1. monoclinic HfO2, vacant oxygen site next to niobium replacing hafnium, lowest-energy structure taken separately for each charge: DD-r2SCAN (remark: the supercell may bias an open shell's anisotropy; not checked against measurements) slope of the defect formation energy versus biaxial strain in the (001) plane (tensile positive) for charge state 0 38 meV/%, slope of defect formation energy vs. axial tensile strain, uniaxial stress in the [100] direction, q = 0 9 meV/%
2. alpha-Al2O3 in R-3c, Ge on Al's site next to Hf on Al's site, in its lowest form at each charge: DFT-HSE06 (remark: the supercell may bias an open shell's anisotropy; not checked against measurements) formation energy shift per percent of tensile biaxial (001) strain, q = -1, at E_F = E_V -869 meV/%, linear coefficient of E_f(ε) for uniaxial stress in the [100] direction, ε > 0 in tension, charge state -1, ε_F at the VBM -305 meV/%
3. beta-N4Si3, titanium replacing silicon next to carbon replacing silicon, lowest-energy structure taken separately for each charge: DFT-HSE06 (remark: the supercell may bias an open shell's anisotropy; not checked against measurements) formation energy shift per percent of tensile biaxial (001) strain, q = -1, at E_F = E_V -163 meV/%, lowest slope of formation energy vs. tensile strain among defect orientations, uniaxial stress along [100], charge -1, Fermi level at the valence band maximum -178 meV/%, max. dE_f/dε over orientations (uniaxial stress ∥ [100], tensile ε > 0, q = -1, E_F = E_VBM) 47 meV/%
4. alpha-quartz O2Si, sulfur replacing oxygen next to gallium replacing silicon, lowest-energy structure taken separately for each charge: DD-r2SCAN (remark: the supercell may bias an open shell's anisotropy; not checked against measurements) slope of the defect formation energy versus biaxial strain in the (001) plane (tensile positive) for charge state 0 -108 meV/%, dE_f/dε for uniaxial stress ∥ [100] (ε > 0 in tension, q = 0, min. over orientations) -88 meV/%, strain derivative of the defect formation energy for uniaxial stress along [100] (tensile strain positive), charge state 0, maximum over defect orientations -4 meV/%
5. MgO in No. 225, sodium replacing magnesium next to nitrogen replacing oxygen, lowest-energy structure taken separately for each charge: DD-r2SCAN (remark: the supercell may bias an open shell's anisotropy; not checked against measurements) lowest (most negative or least positive) strain derivative of the formation energy among defect orientations, (001) biaxial tension, charge state +3, Fermi level at the valence band maximum -435 meV/%, (dE_f/dε_∥)_max over orientations, (001) biaxial strain, tension positive, q = +3, E_F = E_VBM -315 meV/%, lowest slope of formation energy vs. tensile strain among defect orientations, uniaxial stress along [110], charge +3, Fermi level at the valence band maximum -252 meV/%, max. dE_f/dε over orientations (uniaxial stress ∥ [110], tensile ε > 0, q = +3, E_F = E_VBM) -110 meV/%
6. beta-Ga2O3 in No. 12, iridium replacing gallium, lowest-energy structure taken separately for each charge: DD-r2SCAN (remark: the supercell may bias an open shell's anisotropy; not checked against measurements) formation energy shift per percent of tensile biaxial (001) strain, q = +2, at E_F = E_V -33 meV/%, linear coefficient of E_f(ε) for uniaxial stress in the [100] direction, ε > 0 in tension, charge state +2, ε_F at the VBM 21 meV/%